Computed values

Task: estimate the HSE06 on r2SCAN geometries result for an In atom (neighbours O at 2.11, 2.14, 2.14, 2.20 and 2.22 Å; nearest metal Zn at 2.99 Å; 5.42 Å from the defect) at an O vacancy (charge +1; the missing O was bonded to 1 In, 1 Ga and 2 Zn; nearest metals Zn at 1.9 Å, Ga at 2.0 Å, In at 2.5 Å, Zn at 2.9 Å and Ga at 3.7 Å) in amorphous InGaZnO4 (cooled at 3 K/ps) (remark: not checked against measurements; a learned potential made the glass; this method's Ga and In couplings were 30 to 70% too small in two measured radicals; the isotropic part lacks core polarization; this form is never the stable one in HSE06).
Answer: isotropic hyperfine parameter a for In-115 90.0 MHz, smallest-magnitude principal value of the ¹¹⁵In hyperfine tensor 88.0 MHz, A_mid(¹¹⁵In) (hyperfine principal value of intermediate magnitude) 88.0 MHz and principal ¹¹⁵In hyperfine coupling constant of greatest magnitude 94.0 MHz